DFT results

Task: estimate the HSE06 on r²SCAN geometries result for a Ga atom (bonded to 5 O; 3.58 Å from the defect) at interstitial H (charge -1; as H on metal; nearest metals Zn at 1.6 Å, Zn at 1.8 Å, In at 2.6 Å, Ga at 3.1 Å and Ga at 3.4 Å) in a-InGaZnO (In:Ga:Zn = 2:3:1) (remark: such values missed their lab check; a learned potential made the glass; usually not the lowest form at this charge; includes a lasting rearrangement of the glass).
Answer: ⁷¹Ga quadrupolar coupling constant C_Q 16.4 MHz

Q: What does r²SCAN+rVV10//rev-vdW-DF2 give for surface-bound CH3N(CH2)CH3 on aluminum-terminated Ni2Al3(10-11) (remark: the same calculation in rev-vdW-DF2 missed its lab check)?
A: The formation energy E_f with respect to gaseous CH4, NH3 and H2 is 1.61 eV.